Calculated properties

At the DFT (r2SCAN) level, Ta4Mo in R-3m shows a c-axis resistivity–mean free path product of 7.110 10⁻¹⁶ Ω m².
At the DFT (PBEsol) level, ScZrCu2Ga2 in P-6m2 (on the lattice of YZrCu2Ga2) shows a c-axis resistivity–mean free path product of 11.73 10⁻¹⁶ Ω m².